Calculated properties

Task: estimate the r2SCAN+rVV10 result for the band of the O-H stretch of weakly hydrogen-bonded OH bonded to Si (one mode per cell) at the reacting site after the step O-H* + O-Si(nPr)Cl2* → (O)2Si(nPr)Cl* + HCl (earlier: Si(nPr)Cl3 binds at O-H and loses Cl as HCl) on amorphous SiO2 with 4.1 OH/nm² (computational cell 1.5 nm² in area) (remark: one small patch, and a learned potential made the glass; the product may have lower forms).
Answer: mean bond length ⟨r⟩ of the stretching bonds 0.962 angstrom, Cartesian harmonic force constant k coupling the two atoms along their bond 48.7 eV/Å² and length of the H···Cl hydrogen bond 2.41 angstrom

Task: estimate the HSE06-D3(BJ)//r2SCAN+rVV10 result for a neutral N atom on Ge's site in adsorbate-free Ge(001)-(2×1) strained biaxially by −3.0% in the surface plane (slab model with a 1.20 nm² lateral cell) (remark: r2SCAN+rVV10 missed its lab check; its electronic state is in doubt; may include the trapping of the dopant's carrier).
Answer: segregation energy from the ninth to the top atomic layer, negative if favourable -1.96 eV, E_seg(9→3), inter-row site, negative = favourable -0.02 eV, E_seg, 9th → 4th layer, between dimer rows (negative if favorable) 0.07 eV, E_seg(9→4), site below a dimer row, negative = favourable -0.96 eV and ΔE_seg (L9 → L6), <0 favourable -0.13 eV

Q: What does rev-vdW-DF2 give for a bilayer of PtSSe (Se-Pt-S from the bottom) on H-MoTe2 in AbA BaC stacking (sites lettered from the bottom, anions in capitals, strained to a common lattice) (remark: not checked against measurements; sensitive to the choice of valence shells)?
A: The interlayer gap Δz between the interfacial atomic planes is 3.247 angstrom.

Task: estimate the RPBE on r2SCAN geometries result for a Ge_Nb center in N3Nb4 (I4/mmm, No. 139) (lowest-energy inequivalent site, rich limits bounded by the elemental phases or spontaneous vacancy formation, competing compounds not considered) (remark: not checked against measurements).
Answer: Ge impurity formation energy in the Nb-rich limit, referenced to bulk Ge 2.67 eV and Ge impurity formation energy in the N-rich limit, referenced to bulk Ge 1.30 eV

Q: What does rev-vdW-DF2//r2SCAN+rVV10 give for the reaction HCl(g) → Cl(surface) + 1/2 H2(g) on Ge(111):Cl with one Cl on every top-layer Ge atom, plus 6.4 adsorbed Cl per nm² (periodic surface cell, 1.25 nm² in area) (remark: r2SCAN+rVV10 missed its lab check on metals; a rebuilt layer, which a real surface needn't reach)?
A: The mean energy of reaction for building up this coverage from zero is -0.18 eV.

Q: What does LAK on r2SCAN geometries give for an O atom (bonded to 1 In, 1 Ga and 1 Zn; 3.94 Å from the defect) at interstitial H (charge +1; as a hydroxyl; nearest metals Zn at 2.5 Å, Zn at 2.6 Å, Ga at 3.3 Å, Zn at 3.4 Å and In at 3.4 Å) in low-density a-InGaZnO4 (ρ = 5.24 g/cm³) (remark: such values missed their lab check; a learned potential made the glass; includes a lasting rearrangement of the glass)?
A: The ¹⁷O quadrupolar coupling constant C_Q is 4.53 MHz.

Q: What does harmonic transition-state theory on r2SCAN+rVV10//rev-vdW-DF2 give for the reaction Rh(hfac)(CO)2* + H* → Rh(CO)2* + Hhfac* on Rh(100) (Hhfac: hexafluoroacetylacetone (enol), hfac: hexafluoroacetylacetonate) (remark: the same calculation in rev-vdW-DF2 missed its lab check on barriers)?
A: The log10 k_fwd (s⁻¹ per site, unit coverages) at 200 °C is -3.3, the log10 k_fwd (s⁻¹ per site, unit coverages) at 300 °C is -0.3, the log10 k_fwd (s⁻¹ per site, unit coverages) at 400 °C is 1.8 and the log10 of the reverse rate constant in s⁻¹ at 300 °C, per site at unit coverages is 2.6.

Task: estimate the HISS result for O vacancy with 2 added F atoms near the amorphous Hf0.5Zr0.5O2/amorphous SiO2 interface (1.2 Å from interface 1 on the amorphous Hf0.5Zr0.5O2 side) (remark: one site in one model; includes a wider rearrangement of the stack; not checked against measurements).
Answer: total detachment energy of 2 F to free atoms at unchanged charge state 0 12.34 eV and total detachment energy of 2 F to free atoms, Fermi level at the conduction band edge of amorphous Hf0.5Zr0.5O2 12.34 eV

Q: What does r2SCAN give for interstitial gold diffusion in anatase (O2Ti) (path: the lowest for long-range travel, charge +3) (remark: not checked against measurements)?
A: The migration energy is 1.78 eV, the pressure derivative of the migration barrier, dE_m/dP is 3.3 Å3, the dE_m/dε for in-plane biaxial strain, (001) plane (ε > 0 in tension) is 25 meV/%, the lowest (signed) strain coefficient of the migration energy among orientations, under uniaxial tension along [100] is -78 meV/% and the max. dE_m/dε over orientations (uniaxial stress ∥ [100], tensile ε > 0) is 99 meV/%.

Task: estimate the HISS result for a Si dangling bond (backed by three Si, a centre of the Pb family) near the interface of SiO2 on Si0.75Ge0.25(110) strained to Si (0.7 Å into the Si0.75Ge0.25 from interface 2, total charge 0, reaction: Si• + H2O → Si-OH + H) (remark: one path at one site in one model; the bonds that change differ from those named; the released atom ends up bonded, not free; not checked against measurements).
Answer: E_TS relative to neutral DB + H2O(g) 1.37 eV

Q: What does RPBE on rescaled r2SCAN geometries give for a freestanding 0.49-nm-thick (111)-oriented thin film of AlNb3 (Pm-3n, No. 223) (7 atomic planes, both outermost planes Al, [1-21] transport at 300 K) (remark: not checked against measurements; very sensitive to the Fermi level)?
A: The Sharvin conductance per width G_Sh/W at a Fermi-level offset of -0.2 eV is 3.67 G₀/nm, the Sharvin conductance per width G_Sh/W at a Fermi-level offset of -0.1 eV is 4.16 G₀/nm, the Sharvin conductance per width G_Sh/W at a Fermi-level offset of +0.1 eV is 2.18 G₀/nm and the Sharvin conductance per width G_Sh/W at a Fermi-level offset of +0.2 eV is 2.64 G₀/nm.

Q: What does PBEsol on HSE06 geometries give for C on O's site with added H (charge +7; 2.9 Å into the amorphous InGa3Zn2O8 from the interface; nearest its centre are O at 0.9 Å, C at 1.5 Å and H at 1.5 Å) in a stack of amorphous HfO2 on amorphous InGa3Zn2O8 (remark: atoms' shifts narrowly missed their lab check; one small model of the interface; includes a wider rearrangement of the stack; an unsure alignment; atoms move off their sites)?
A: The defect-induced In 3d BE shift in the initial-state approximation (one atom, 2.9 Å from the defect center) is 0.71 eV, the defect-induced O 1s BE shift in the initial-state approximation (one atom, 2.9 Å from the defect center) is 0.39 eV, the defect-induced O 1s BE shift in the initial-state approximation (one atom, 3.1 Å from the defect center) is 0.87 eV, the defect-induced O 1s BE shift in the initial-state approximation (one atom, 3.5 Å from the defect center) is 0.36 eV, the defect-induced O 1s BE shift in the initial-state approximation (one atom, 3.6 Å from the defect center) is 0.58 eV and the defect-induced Zn 2p BE shift in the initial-state approximation (one atom, 4.0 Å from the defect center) is 1.15 eV.